Calculated properties

[evGW0@r²SCAN] Sn2HfSiO6 in R3, Hf_Si[0] defect, 40-atom cell: theoretical max. energy gap near EF = 3.589 eV, theoretical HOMO-LUMO gap = 3.589 eV
[r²SCAN+SOC] Rh3PtAl4 in P4/mmm, Rh_Al[0] defect (next to 8 Rh), 32-atom cell: density of states N(E) averaged over approximately EF ± 0.4 eV = 0.412 states/eV per atom
[r²SCAN+D4] InBi3Te4(100) surface in I4/mmm, 16.0 Å film: E_surf = 0.31 J/m2
[DFT (r2SCAN)] MgCd2S3(010) surface in Cmc21, 10.6 Å film: electron affinity χ = 3.91 eV